Task: estimate the DFT (PBEsol) result for the AuSrP (11-20) surface (space group P-6m2) (10.6 Å thick layer).
Answer: surface energy 0.9 J/m²